At the r2SCAN level, Ca4Pd3Si (Pmm2) shows a shear modulus μ of 19.9 GPa, a modulus of elasticity in tension of 52.5 GPa, a ν of 0.32, a theoretical density of 4.36 g/cm³, a bulk modulus of 47.0 GPa and an elastic anisotropy (universal index) of 0.58. At the r2SCAN level, Ni14GaAl (P4/mmm) shows a shear modulus μ of 98.7 GPa, a modulus of elasticity in tension of 256 GPa, a ν of 0.30, a theoretical density of 8.83 g/cm³, a bulk modulus of 209 GPa and an elastic anisotropy (universal index) of 0.85. According to r2SCAN, MnPd7Te2 (I4/mmm) has a shear modulus μ of 35.8 GPa, a modulus of elasticity in tension of 98.5 GPa, a ν of 0.37, a theoretical density of 9.85 g/cm³, a bulk modulus of 131 GPa and an elastic anisotropy (universal index) of 1.3. According to r2SCAN, Hf2TiPd4As4 (Pm) has a shear modulus μ of 55.8 GPa, a modulus of elasticity in tension of 147 GPa, a ν of 0.32, a theoretical density of 9.77 g/cm³, a bulk modulus of 137 GPa and an elastic anisotropy (universal index) of 0.23. According to r2SCAN, FeAsO (P21/c) has a shear modulus μ of 43.5 GPa, a modulus of elasticity in tension of 114 GPa, a ν of 0.31, a theoretical density of 6.15 g/cm³, a bulk modulus of 96.8 GPa and an elastic anisotropy (universal index) of 0.96. At the r2SCAN level, Ta6CrMn5 (Cmmm) shows a shear modulus μ of 117 GPa, a modulus of elasticity in tension of 303 GPa, a ν of 0.30, a theoretical density of 13.8 g/cm³, a bulk modulus of 247 GPa and an elastic anisotropy (universal index) of 0.53. According to r2SCAN, Zr3NiPt2Al3 (P-62m) has a shear modulus μ of 79.3 GPa, a modulus of elasticity in tension of 204 GPa, a ν of 0.29, a theoretical density of 8.65 g/cm³, a bulk modulus of 161 GPa and an elastic anisotropy (universal index) of 0.45. According to r2SCAN+rVV10, TiF4 (C2/c) has a shear modulus μ of 12.4 GPa, a modulus of elasticity in tension of 30.8 GPa, a ν of 0.24, a theoretical density of 3.20 g/cm³, a bulk modulus of 18.5 GPa and an elastic anisotropy (universal index) of 2.0. When TiF4 (Pnma) is measured, the density is 2.798 g/cm³ (293.7 K). According to r2SCAN, Y3Rh8Bi (R3m) has a shear modulus μ of 54.2 GPa, a modulus of elasticity in tension of 146 GPa, a ν of 0.35, a theoretical density of 10.2 g/cm³, a bulk modulus of 163 GPa and an elastic anisotropy (universal index) of 0.11. At the r2SCAN+rVV10 level, ThIrSb (F-43m) shows a shear modulus μ of 44.7 GPa, a modulus of elasticity in tension of 121 GPa, a ν of 0.35, a theoretical density of 12 g/cm³, a bulk modulus of 133 GPa and an elastic anisotropy (universal index) of 0.81. At the r2SCAN+rVV10 level, C12H28N6NiO6 (P-1) shows a shear modulus μ of 8.2 GPa, a modulus of elasticity in tension of 21.2 GPa, a ν of 0.29, a theoretical density of 1.67 g/cm³, a bulk modulus of 16.6 GPa and an elastic anisotropy (universal index) of 0.98. At the r2SCAN+rVV10 level, La3Bi2S (P-3m1) shows a shear modulus μ of 34.4 GPa, a modulus of elasticity in tension of 87.0 GPa, a ν of 0.26, a theoretical density of 7.41 g/cm³, a bulk modulus of 61.4 GPa and an elastic anisotropy (universal index) of 1.6. According to r2SCAN+U, Mg2MoO4 (P4122) has a shear modulus μ of 65.6 GPa, a modulus of elasticity in tension of 172 GPa, a ν of 0.31, a theoretical density of 4.39 g/cm³, a bulk modulus of 151 GPa and an elastic anisotropy (universal index) of 0.42. At the r2SCAN level, SrIrSi2 (Cmcm) shows a shear modulus μ of 43.2 GPa, a modulus of elasticity in tension of 114 GPa, a ν of 0.32, a theoretical density of 7.10 g/cm³, a bulk modulus of 104 GPa and an elastic anisotropy (universal index) of 0.31. According to r2SCAN+rVV10, NiFeTe (P-3m1) has a shear modulus μ of 27.3 GPa, a modulus of elasticity in tension of 70.2 GPa, a ν of 0.29, a theoretical density of 7.54 g/cm³, a bulk modulus of 43.7 GPa and an elastic anisotropy (universal index) of 3.1. According to r2SCAN, TaNbV4 (F-43m) has a shear modulus μ of 23.0 GPa, a modulus of elasticity in tension of 66.5 GPa, a ν of 0.45, a theoretical density of 8.82 g/cm³, a bulk modulus of 202 GPa and an elastic anisotropy (universal index) of 0.04.